Hf(OiPr)4 adsorbed on amorphous SiO2 with 4.1 OH per nm², coverage 0.34 per nm², intact / ωB97M-V//r2SCAN+rVV10 (remark: the same calculation in r2SCAN+rVV10 missed its lab check; one small patch, and a learned potential made the glass; counts from the monomer, though the vapour can be largely dimers; the surface is metastable, as it has a lower form; at best metastable, as a reacted form is lower in r2SCAN+rVV10) / energy of adsorption, negative when adsorption is favorable -1.59 eV